First-principles data

Task: estimate the r2SCAN+D3(BJ) result for Ga4InN2As3 in #160 (at 3 GPa).
Answer: volume per atom 18.1 Å³/atom

Task: estimate the MGGAC result for VSe2 in #160 (at 2 GPa).
Answer: magnetization M 0.33 Bohr magnetons per atom

Task: estimate the DFT-r2SCAN result for CaCu2GeTe4 in #121 (-2.4% biaxial strain in the (100) plane, other dimensions held) (remark: without LO-TO splitting).
Answer: maximum zone-center phonon frequency (no LO-TO splitting) 239 cm^-1

Task: estimate the AM05 result for AgCu3Mg2Ca6 in #107.
Answer: electronic density of states near the Fermi level (within about 0.4 eV) 0.730 states/eV per atom

Task: estimate the DFT-PBEsol result for Ba2Au3Pb in Pmm2 (on the lattice of Ba2Au3Ge).
Answer: average nearest-neighbor distance ⟨dNN⟩ 2.883 Å and mean distance d_avg of the 3 nearest atoms from the Pb site 2.698 Å

Q: What does SevenNet-l3i5+D3(BJ) (machine-learned potential) give for VZrBr6 in #162 (at 1.5 GPa)?
A: The highest Γ-point phonon frequency of the simulation cell is 280.8 cm^-1.

Task: estimate the DFT-r2SCAN result for MgB2C2 in #58 (+3.6% shear strain between [010] and [001]).
Answer: average nearest-neighbor distance ⟨dNN⟩ 1.714 Å, minimum first-shell coordination distance d_min of C 1.570 Å and distance from carbon to the furthest atom in its first coordination sphere 1.593 Å

Task: estimate the PET-MAD-S 1.6 (machine-learned potential) result for AuNbZr2 in #123.
Answer: volume per atom 20.1 Å³/atom

Task: estimate the PET-OMat-S (machine-learned potential) result for Sn2GaAgBa in #107.
Answer: B0 46 GPa

Task: estimate the DFT-HSE06 result for AuNbTaHf in #139.
Answer: volume per atom 18.6 Å³/atom

Task: estimate the PBEsol+SOC result for Th2N2Se in #164 (+2% uniaxial strain along [1-100], other dimensions held).
Answer: strain energy 5.101 meV per atom and uniaxial stress (tension positive) 4.085 GPa

Q: What does DFT-HSE06 give for La2TeS in R3m (remark: doubtful: it includes the strain energy of another functional's geometry)?
A: The ΔEf is -2.08 eV atom⁻¹.

Q: What does DFT-PBEsol give for WCa2O5 in #5 (remark: doubtful)?
A: The hole effective mass (harmonic mean over directions) is 2.330 mₑ.

Task: estimate the DFT-PBEsol result for MoKCs2BrF5 in #107 (+3% biaxial strain in the (001) plane, other dimensions held) (remark: without LO-TO splitting).
Answer: maximum zone-center phonon frequency (no LO-TO splitting) 465 cm^-1

Task: estimate the DFT-HSE06 result for BaNb2O6 in C2/m (-1.6% uniaxial strain along [001]) (remark: without LO-TO splitting).
Answer: maximum zone-center phonon frequency (no LO-TO splitting) 879 cm^-1

Q: What does MACE-MPA-0 (machine-learned potential) give for SnZn8Ge3O16 in #8?
A: The volume per atom is 11.3 Å³/atom.